r²SCAN+rVV10 gives Na3Pr2YO6 (C2/m, No. 12) a volume of 14.8 Å³ per atom.
r²SCAN gives Ca2V2O7 (P41212, No. 92) a density of 3.25 g/cm³, an energy above competing phases of 6 meV/atom and a cohesive energy of 6.05 eV/atom.
r²SCAN+rVV10 gives MoTe7S4O27F (P1, No. 1) a formation energy of -1.33 eV per atom.
r²SCAN+U gives BaPb2F6 (Immm) a volume of 18.1 Å³ per atom.
r²SCAN predicts that RuSi2O6 (P42/mnm, No. 136) has a shear modulus of 180 GPa and a Young's modulus of 449 GPa.
r²SCAN predicts that Fe4Ni5Al10 (I4/m, No. 87) has a formation energy of -0.47 eV per atom.
r²SCAN predicts that Ni6Pd5Ge6 (I4/mmm, No. 139) has a bulk modulus of 159 GPa.
r²SCAN gives ReB3 (P-3m1, No. 164) a volume of 8.4 Å³ per atom.
r²SCAN+rVV10 predicts that AgBiS2 (Fd-3m, No. 227) has a formation energy of -0.33 eV per atom. Experimentally, AgBiS2 (phase not stated) has a formation enthalpy of -118.6 kJ/mol (298 K, EMF).
r²SCAN predicts that Ta2Be17 (R-3m, No. 166) has a bulk modulus of 148 GPa.
RPBE gives the (0001) surface plane of HfAl12 (P63/m, No. 176) an adsorption energy of N by RPBE of -1.10 eV.
r²SCAN+rVV10 gives K2TlBiSe3 (P213) a density of 5.47 g/cm³, an energy above competing phases of 28 meV/atom and a cohesive energy of 3.01 eV/atom.
the study of doping limits (r²SCAN, against HSE06's band edges) gives TlGaO2 (R32, No. 155) a p-type doping limit above the valence-band top of 0.38 eV, a n-type doping limit below the conduction-band bottom of 1.01 eV and a lower doping limit of 0.38 eV.
r²SCAN predicts that the (100) surface plane of SrMg2AlN3 (Pnnm, No. 58) has a surface energy of 1.19 J/m².
r²SCAN+rVV10 gives Zn4S3Cl2 (Pmn21, No. 31) a volume of 20.8 Å³ per atom.
r²SCAN+U gives Ca8AlV3O16 (P-1, No. 2) a volume of 11.7 Å³ per atom.
r²SCAN gives the (01-1) surface plane of (NH4)6Rb3TlMg9RuF30 (P1, No. 1) (remark: perhaps lowered by a distortion) a surface energy of 0.70 J/m².
r²SCAN predicts that Hf4Ta2TlPbB8 (Pmm2, No. 25) has a net magnetic moment of 0.00 μB per atom.
r²SCAN gives In8Ge6O20(BO4)(PO4) (P1, No. 1) a formation energy of -1.90 eV per atom.
r²SCAN predicts that Sr4Mg3 (I4/mmm, No. 139) has a density of 2.51 g/cm³, an energy above competing phases of 62 meV/atom, a cohesive energy of 1.77 eV/atom and a states at Fermi level of 0.90 per eV per atom.
r²SCAN+rVV10 predicts that In2SeS2 (Cc) has a density of 4.59 g/cm³, an energy above competing phases of 46 meV/atom and a cohesive energy of 3.52 eV/atom.
the study of doping limits (r²SCAN, against HSE06's band edges) gives HgTeO3 (P-1, No. 2) a n-type doping limit below the conduction-band bottom of 0.95 eV.
r²SCAN gives B7AsP6 (C2) a density of 3.34 g/cm³, an energy above competing phases of 8 meV/atom and a cohesive energy of 5.18 eV/atom.
a fit to the RPA's screening (on r²SCAN's bands) gives Na3H5Se4O16 (P-1, No. 2) an inverse range of the screening of 1.35 Å⁻¹.
r²SCAN+rVV10 gives Li2SrMo6Se6S2 (P1) a volume of 19.5 Å³ per atom.
r²SCAN+U predicts that Sr2TbMoO6 (C2/m, No. 12) (remark: 4f moments left out) has a largest atomic moment of 0.52 μB, a magnetisation of 0.00 T and a lead of parallel spins over the best other order of -11 meV per magnetic atom.
r²SCAN predicts that MoZn4In8Sn3P16 (P-4m2, No. 115) has a formation energy of -0.28 eV per atom.
r²SCAN gives Na2Ta6C7 (P-3m1, No. 164) a calculated band gap of 0.00 eV.
r²SCAN predicts that Mn4NiTe2 (I4/mcm, No. 140) has a net magnetic moment of 0.00 μB per atom.
r²SCAN gives the (11-20) surface plane of B3AsP2 (P3m1, No. 156) a surface energy of 1.49 J/m².
r²SCAN predicts that the (11-3) surface plane of Ca3WO6 (P21/c, No. 14) has a surface energy of 1.18 J/m².
HSE predicts that Ca15Mg6Sb4As2S12 (C2/m, No. 12) has a calculated band gap of 1.57 eV.